Formula, Space group, Method, Calculated onset–gap separation (E_onset − E_gap) [eV], "E_onset (direct absorption, α = 10/μm) [eV]", Direct contribution to the absorption coefficient at 589 nm [per μm], Ideal solar cell efficiency for a 0.5 μm thick absorber with direct absorption only [%]
orthorhombic ordered PbTe0.25Se0.75, Cmmm, r2SCAN+rVV10 shifted to the HSE06 gap, 0.51, 1.77, 28, 13.5
BaCaMgAsP, Cmc21, r2SCAN+rVV10 shifted to the HSE06 gap, 0.58, 2.49, 2.0, 19.2
BiGaS3, Ama2, r2SCAN shifted to the HSE06 gap+SOC, 0.24, 2.56, 0.00, 16.2
triclinic AgPdS2O8, P-1, r2SCAN shifted to the HSE06 gap, 0.15, 2.73, 0.00, 13.6
Tl3CdFe2F9, C2, r2SCAN+U shifted to the HSE06 gap, 2.28, 5.14, 0.00, 0.5
monoclinic Sb2AsP, Cm, r2SCAN+rVV10 shifted to the HSE06 gap, 0.22, 1.58, 27, 8.2
rhombohedral Au3KRb2Sb2, R-3m, r2SCAN+rVV10 shifted to the HSE06 gap, 0.25, 2.17, 7.9, 22.8
tetragonal SnFr2Cl4, I4/mmm, r2SCAN+rVV10 shifted to the HSE06 gap, 0.00, 2.22, 6.9, 22.0